Calculated properties

Within r2SCAN, Heusler Ni2HfAl (Fm-3m) is found to have a phonon-limited resistivity at 300 K along the best direction in r2SCAN of 36.38 μΩ cm, a ratio of the highest to the lowest resistivity by direction in r2SCAN of 1, a phonon-limited resistivity at 77 K by Ziman's formula in r2SCAN of 7.19 μΩ cm, a rise of the phonon-limited resistivity with temperature at 300 K in r2SCAN of 0.349 % per K, a Drude lifetime of the electrons at 300 K in r2SCAN of 5.9 fs and a plasma energy in r2SCAN of 4.76 eV.

Within r2SCAN, cubic LuRh (Pm-3m, No. 221) is found to have a phonon-limited resistivity at 300 K along the best direction in r2SCAN of 3.53 μΩ cm, a ratio of the highest to the lowest resistivity by direction in r2SCAN of 1, a phonon-limited resistivity at 77 K by Ziman's formula in r2SCAN of 0.71 μΩ cm, a rise of the phonon-limited resistivity with temperature at 300 K in r2SCAN of 0.35 % per K, a Drude lifetime of the electrons at 300 K of 55.8 fs and a plasma energy in r2SCAN of 4.99 eV.

hexagonal La<sub>2</sub>Cu<sub>2</sub>I (P6<sub>3</sub>/mmc, No. 194) was studied in r2SCAN, where its phonon-limited resistivity at 300 K along the best direction in r2SCAN equals 61.53 μΩ cm, its ratio of the highest to the lowest resistivity by direction in r2SCAN equals 25.73, its phonon-limited resistivity at 77 K by Ziman's formula in r2SCAN equals 19.97 μΩ cm, its rise of the phonon-limited resistivity with temperature at 300 K in r2SCAN equals 0.342 % per K, its Drude lifetime of the electrons at 300 K in r2SCAN equals 7.6 fs and its plasma energy in r2SCAN equals 2.66 eV.

Li2PtSn (F-43m) was studied in r2SCAN, where its phonon-limited resistivity at 300 K along the best direction in r2SCAN equals 9.05 μΩ cm, its ratio of the highest to the lowest resistivity by direction in r2SCAN equals 1, its phonon-limited resistivity at 77 K by Ziman's formula in r2SCAN equals 1.67 μΩ cm, its rise of the phonon-limited resistivity with temperature at 300 K in r2SCAN equals 0.36 % per K, its Drude lifetime of the electrons at 300 K in r2SCAN equals 10.0 fs and its plasma energy in r2SCAN equals 7.35 eV.